Formula  Space group  Case  Method  Remark  Result
non-crystalline In–Ga–Zn oxide with [In]:[Ga]:[Zn] = 1:4:1  -  O atom (bonded to 2 In, 1 Ga and 1 Zn; 3.67 Å from the defect) at interstitial H (charge -1; as a hydroxyl; nearest metals Zn at 2.7 Å, In at 2.7 Å, In at 3.1 Å, Zn at 3.2 Å and Ga at 3.3 Å)  HSE06 on r2SCAN geometries  such values missed their lab check; a learned potential made the glass; metals trap two of the electrons, and in HSE06 such forms are almost never as stable as charge +1  ¹⁷O NMR quadrupolar coupling parameter C_Q -3.07 MHz
aqueous cleavage of the Si-C bond of SiF₃-CH₂OH (a cluster model of a low-k film, as made or after a plasma) by water  -  associative pathway in pure water, 3 extra explicit H2O  DLPNO-CCSD(T)/CBS//B3LYP-D4 plus ωB97M-V/SMD solvation  this method missed its lab check  ΔG(separated reactants → reactant complex) at 25 °C 21.4 kJ mol⁻¹; Gibbs free energy of the first transition state (Si-O bond formation and H transfer) relative to the separated reactants at 25 °C 53.3 kJ mol⁻¹; relative Gibbs energy of the intermediate adduct (25 °C, separated reactants taken as zero) 20.1 kJ mol⁻¹; free-energy barrier height of TS2 vs. free reactants (Si–O made, Si–C broken, H transferred), 25 °C 146.2 kJ mol⁻¹; G(product complex) − G(separated reactants) at 25 °C -85.8 kJ mol⁻¹
clean (100) surface of germanium with buckled dimers in a p(2×2) arrangement  -  one impact of a neutral 25 eV Ar atom, impinging normally, impact parameters 0.78 Å (Ge, 3.0 Å below the top) and 1.28 Å (Ge, 4.4 Å below the top), slab 0 K, depth below the host's uppermost atom, negative if above  r2SCAN molecular dynamics  one trajectory, not a mean  kinetic energy of the substrate at t = 540.5 fs 3.60 eV
orthorhombic (Pca2_1) Hf₀.₅Zr₀.₅O₂(001) ferroelectric capacitor with Ti-terminated TiN(111) electrodes at zero bias  -  8 cation layers thick, ordered alloy, rock-salt TiN strained to match the film, abrupt interfaces, single domain, polarization referenced to cubic fluorite, 1/6 extra O per outermost cation at the top interface, polarization pointing away from that interface  r2SCAN+rVV10  the same calculation in HSE06 missed its lab check; the film became distorted at an interface  electron Schottky barrier height with polarization pointing toward the interface 0.39 eV
clean AlN(101̄0) surface  -  surface N atom (bonded to 2 Al, and to Ta of the adsorbate; 0.3 Å above the adsorbate-free surface's top heavy atom) beside reacted TaCl5 (split into Cl4Ta (on Al and N) and Cl (on Al)), coverage 1.08 × 10¹⁴ cm⁻²  HSE06 ΔSCF on r2SCAN+rVV10 geometries  its lab check passed, but had no case like this; other products may be lower  N 1s core-level binding energy (CLBE, from the surface's pre-adsorption vacuum level, aligned to one measured peak) 401.79 eV; N 1s BE shift from the substrate signal 0.67 eV
WC  P-6m2  Zn migration by the vacancy mechanism, on W's site, paired with a vacancy of W  r2SCAN  -  Bader charge of Zn in the lowest-energy configuration 0.83 e; m_Zn, lowest-energy state 0 Bohr magnetons; relaxation volume in the lowest-energy state -2.0 Å³; shortest Zn–C interatomic distance in the most stable configuration 2.23 Å; shortest Zn–W interatomic distance in the most stable configuration 2.77 Å
GaN  -  manganese atom occupying a gallium lattice site complexed with a sulfur atom occupying a nitrogen lattice site, minimum-energy configuration at every charge state  DD-r2SCAN  not checked against measurements  defect relaxation volume for q = 0 15.5 Å³; slope of the defect formation energy versus biaxial strain in the (001) plane (tensile positive) for charge state 0 -294 meV/%; dE_f/dε for uniaxial stress ∥ [100] (ε > 0 in tension, q = 0, min. over orientations) -115 meV/%; highest slope of formation energy vs. tensile strain among defect orientations, uniaxial stress along [100], charge 0 -91 meV/%
F-exchanged β-Si₃N₄(0001) (6.0 NH₂ and 6.0 NH per nm², 4.0 NH₂→F exchanges per nm²)  -  one impact of a neutral 50 eV Ar atom, along the surface normal, aiming point 0.1 Å from the uppermost Si atom, trajectory missing H 0.8 Å above the top by 0.54 Å and N at the top by 0.95 Å, 0 K slab, depth d > 0 below the host's highest atom, d < 0 above it  r2SCAN molecular dynamics  one trajectory, not a mean  projectile depth d(t = 29.5 fs) 0.02 Å; projectile depth d(t = 31.7 fs) 0.17 Å; projectile depth d(t = 57.2 fs) 0.21 Å; projectile depth d(t = 74.9 fs) -0.29 Å; projectile depth d(t = 92.5 fs) -0.85 Å; projectile depth d(t = 126 fs) -1.96 Å
Pd₂Si  P6̄2m, no. 189  vacancy-mediated aluminum diffusion, on the Pd sublattice, in a pair with one Pd vacancy  RPBE on r2SCAN geometries  not checked against measurements  binding energy of the solute–vacancy pair (positive values mean binding) 0.09 eV
quartz (SiO₂)  P3₂21, no. 154  germanium atom occupying a silicon lattice site complexed with a sulfur atom occupying an oxygen lattice site, charge +1, spin 1/2, about C1 symmetry, nucleus: O with 2 Si at 1.62 Å, 2.88 Å from the atom with the most spin  PBEsol on HSE06 geometries  -  isotropic hyperfine interaction with the oxygen-17 nucleus -10.6 MHz; A_dip(¹⁷O) (A∥ = A_iso + 2A_dip) -6.84 MHz; ¹⁷O quadrupole coupling constant -4.83 MHz; net spin within the atom's Voronoi cell 0.043 electrons
cyclo[CH(O)CHCH₂CH₂CHCH]_ad + O_ad → cyclo[CH(O)CHCHCH₂CHCH]_ad + OH_ad on the (100) surface of Rh  -  -  RPBE//rev-vdW-DF2  not checked against measurements  ΔE of reaction with adsorbates at infinite separation -0.54 eV
vacuum-separated Hf₀.₅Zr₀.₅O₂ (111) slab containing 10 cation planes and constructed from the non-centrosymmetric orthorhombic structure (space group Pca2_1)  -  P ∥ c, alternating Hf/Zr planes, 1 × (OH⁻ on the P+ face, H⁺ on the P− face) adsorbed per 45 Å²  r2SCAN+rVV10  not checked against measurements  surface energy σ (mean of both faces, relative to the crystal and free H2O at 0 K) 1.2 J m-2; formation energy relative to monoclinic P21/c bulk and gas-phase H₂O at 0 K 212.6 meV per cation; energy of the parent bulk crystal relative to the bulk monoclinic (P21/c) phase 38.7 meV per cation; reaction energy relative to the bare film per pair of charges added to the surfaces, with uptake of H₂O (negative if favorable) -3.344 eV